Calculated properties

HSE06 predicts that the potassium cadmium indium selenide KCd₂InSe₄ [I4̄2m] (+3% biaxial strain in the (001) plane) (remark: doubtful: it relaxed to a cell whose proportions differ from the given one's by over 8%) has an average volume per atom of 31.4 Å³ per atom.
r²SCAN predicts that Lu2AuO2 [I4/mmm] has a formation energy of -2.82 eV atom⁻¹.
PET-OMat-S (machine-learned potential) gives MnPd5 [P-62m] (+2.25% shear strain between [1-100] and [11-20]) (remark: not the ground state; without LO-TO splitting) a highest optical phonon frequency at Γ of 207 1/cm.
HSE12s gives SrCa2Si [P4/mmm] (on the lattice of SrCa2Ga) an average DOS within approximately ±0.2 eV of the Fermi level of 0.816 states/eV per atom and an average v_F of 3.927 10⁵ m/s.
LDA gives the tin molybdenum sulfide SnMoS₄ [R3m] an average volume per atom of 18.8 Å³ per atom.
HSE12s predicts that Ni2GeO4 [Fd-3m] has a magnetization M of 0.57 Bohr magnetons per atom.
r2SCAN+rVV10 gives SnGeSb2Te5 [R3m] a formation energy of -0.13 eV atom⁻¹.
SevenNet-l3i5 (machine-learned potential) gives the indium gallium aluminum phosphide In₃Ga₃AlP₇ [R3m] a formation energy of -0.34 eV atom⁻¹.
DD-RSH-CAM predicts that ZnGaAsS [R3m] (+2.25% biaxial strain in the (0001) plane, other dimensions held) has a calculated band gap of 1.83 eV.
HSE06 predicts that the vanadium rhenium tungsten phosphide V₃ReW₂P₆ [P3̄1m] has an average DOS within approximately ±0.4 eV of the Fermi level of 0.329 states/eV per atom, a largest normal-mode wavenumber at the simulation cell's Brillouin-zone center of 469.0 1/cm and an alloy formation enthalpy from the P3̄m1 parent compounds VWP₂ and VReP₂ of -9.302 meV per atom.
MACE-MPA-0 (machine-learned potential) predicts that Pb7STe6 [R-3m] has an average volume per atom of 34.2 Å³ per atom.
PBEsol gives CdBe5S4Te2 [P3m1] a directionally averaged hole effective mass (harmonic mean) of 0.353 m_0, a shear modulus (VRH average) of 40.95 GPa, an E_VRH of 103.3 GPa, a C11 of 125.2 GPa and a C12 of 43.21 GPa.
r²SCAN predicts that the calcium cadmium zinc telluride CaCdZn₂Te₄ [P4̄m2] has an average volume per atom of 33.7 Å³ per atom.
HSE06 predicts that the scandium indium aluminum nitride ScInAl₂N₄ [R3m] (+1.5% biaxial strain in the (0001) plane, other dimensions held) has a calculated band gap of 2.76 eV.
vdW-DF-C09 predicts that Mo4Rh [R-3m] has an average DOS within approximately ±0.2 eV of the Fermi level of 1.066 states/eV per atom.
HISS+SOC predicts that the Ca-La-Y-Zn compound Ca₄La₃YZn₄ [Cm] has an average volume per atom of 31.2 Å³ per atom.